Simulation summary

transition-state theory on r2SCAN+rVV10 (no better than guessing on published processes) gives the initial uptake of methoxo(methyl)bis(methylcyclopentadienyl)hafnium after the inhibitor bis(dimethylamino)dimethylsilane (100 Pa; a layer with a one-molecule gap in each cell wherever it stays) on bare copper(111) versus amorphous HfO$_{2}$, OH coverage 6.7 nm⁻² (precursor partial pressure 10 Pa) (remark: this method missed its lab check on sticking probabilities; first steps on ideal surfaces, not a film's selectivity; one patch of a glass that a learned potential made; the limits are for a further step that takes 1 s or no time; this approach missed its lab check on selectivity; uptake on Cu(111) may be too high; uptake on HfO2 is rough) a lower limit of log10 r$_{uptake}$(Cu(111)) − log10 r$_{uptake}$(HfO$_{2}$) at 150 °C of -5.3, a lower limit of log10 r$_{uptake}$(Cu(111)) − log10 r$_{uptake}$(HfO$_{2}$) at 250 °C of 0.5, a lower limit of log10 r$_{uptake}$(Cu(111)) − log10 r$_{uptake}$(HfO$_{2}$) at 350 °C of 0.8, an upper bound of log_10(r_Cu(111)/r_HfO$_{2}$), r = uptake rate, at 150 °C of 5.8, an upper bound of log_10(r_Cu(111)/r_HfO$_{2}$), r = uptake rate, at 250 °C of 5.6 and an upper bound of log_10(r_Cu(111)/r_HfO$_{2}$), r = uptake rate, at 350 °C of 5.0.